Simulation summary

Within optB86b-vdW, CoCaF$_{5}$ (C2/c) (remark: not the ground state) is found to have a maximum site-projected spin moment of 3.113 μ_B.
VFrTe$_{2}$ (C2/c) was studied in HSE06, where its maximum site-projected spin moment equals 2.148 μ_B.
Within HSE06, BaCaCo2O5 (P4/mmm) is found to have a maximum site-projected spin moment of 2.875 μ_B.
elpasolite CrNaRb$_{2}$F$_{6}$ was studied in r2SCAN+rVV10, where its maximum site-projected spin moment equals 2.548 μ_B.
Within HSEsol, VMoSe$_{3}$Te (P3m1) is found to have a maximum site-projected spin moment of 1.325 μ_B.
Within optPBE-vdW, weberite CrNiNa$_{2}$F$_{7}$ (remark: not the ground state) is found to have a maximum site-projected spin moment of 2.830 μ_B.
Within HISS, GaRhVTi (F-43m) is found to have a maximum site-projected spin moment of 2.606 μ_B.
Within r2SCAN, Cu$_{5}$MgO$_{8}$ (I-4m2) (remark: not the ground state) is found to have a maximum site-projected spin moment of 0.983 μ_B.